Calculated properties

crystal & symmetry & functional & result \\
\hline
La3Nb2N6 & I4/mmm & DFT-r2SCAN & average self-force constant of La 137 N/m; average self-force constant of Nb 384 N/m; average self-force constant of N 173 N/m \\
SnSeS & P6_3mc & r²SCAN+rVV10 & average self-force constant of Sn 170 N/m; average self-force constant of Se 114 N/m; average self-force constant of S 109 N/m \\
Zn2(BO3)(OH) & P2_1 & DFT-r2SCAN & average self-force constant of Zn 198 N/m; average self-force constant of H 263 N/m; average self-force constant of B 631 N/m; average self-force constant of O 360 N/m \\
CrSnO4 & P2_1/c & r²SCAN+U & average self-force constant of Cr 356 N/m; average self-force constant of Sn 398 N/m; average self-force constant of O 231 N/m \\
Sr3MgIrO6 & R-3c & DFT-r2SCAN & average self-force constant of Sr 119 N/m; average self-force constant of Mg 128 N/m; average self-force constant of Ir 649 N/m; average self-force constant of O 163 N/m \\
Mg2RhIrO8 & Cmmm & DFT-r2SCAN & average self-force constant of Mg 153 N/m; average self-force constant of Rh 564 N/m; average self-force constant of Ir 777 N/m; average self-force constant of O 238 N/m \\
Ba2Cu2ThSe5 & C2/m & r²SCAN+rVV10 & average self-force constant of Ba 65 N/m; average self-force constant of Cu 57 N/m; average self-force constant of Th 174 N/m; average self-force constant of Se 97 N/m \\
Hf2Pt2InBi & I-42d & DFT-r2SCAN & average self-force constant of Hf 173 N/m; average self-force constant of Pt 186 N/m; average self-force constant of In 150 N/m; average self-force constant of Bi 174 N/m \\
CaAlSiH & P3m1 & DFT-r2SCAN & average self-force constant of Ca 58 N/m; average self-force constant of Al 170 N/m; average self-force constant of Si 149 N/m; average self-force constant of H 59 N/m \\
orthorhombic lanthanum titanium trioxide & - & r²SCAN+U & average self-force constant of La 167 N/m; average self-force constant of Ti 290 N/m; average self-force constant of O 150 N/m \\
Cu2FeF6 & P2_1/c & r²SCAN+U & average self-force constant of Cu 207 N/m; average self-force constant of Fe 204 N/m; average self-force constant of F 103 N/m \\
half-Heusler TmNiSb & - & DFT-r2SCAN & average self-force constant of Tm 152 N/m; average self-force constant of Ni 100 N/m; average self-force constant of Sb 154 N/m \\